compound  symmetry  case  theory  result
BFe₃  I4̄2m  biaxially strained by +1.5% in the (001) plane  HISS  calculated band gap 0.00 eV
Sr2TeI2  R-3m  -  PBEsol+D3(BJ)  volume 38.3 Å³ per atom